Measurements on the interface of Ge with ZnSe find a valence band offset of 1.44 eV (Ge's edge is the higher, Ge overlayer on cleaved ZnSe, photoemission).
Q: What does HSE06 with spin–orbit coupling give for ZnSe/Ge on Ge(110)?
A: The hole barrier from the first layer into the second is -1.555 eV, the theoretical first layer's gap is 2.319 eV and the theoretical second layer's gap is 0.716 eV.